DFT results

Crystal	Case	Method	Remark	Result
α-cristobalite SiO₂(101) with OSiMe3 and OH coverages of 2.4 and 2.4 nm⁻²	Cl atom (bonded to Hf; accepting an H bond from O; one of 4 alike) of intact adsorbed HfCl4, coverage = 0.61/nm2	r²SCAN+rVV10	one of several forms of this termination	length of the Cl–Hf bond 2.40 Å; r(H···A) as hydrogen-bond acceptor from O–H 2.56 Å; height h above the top non-H atom of the adsorbate-free slab -1.3 Å
hydroxylated monoclinic HfO₂(1̄11) surface (2.3 terminal OH/nm², 2.3 bridging OH/nm²)	Cl atom (in Cl3Hf; bonded to Hf, and to Hf of the surface; one of 2 alike) of reacted HfCl4 (split into Cl3Hf (on Hf and O) and Cl (on Hf)), coverage = 0.76/nm2	r²SCAN+rVV10	other products may be lower	length of the Cl–Hf bond 2.45 Å; Cl(adsorbate)-Hf(surface) bond distance 2.79 Å; height h above the top non-H atom of the adsorbate-free slab 0.9 Å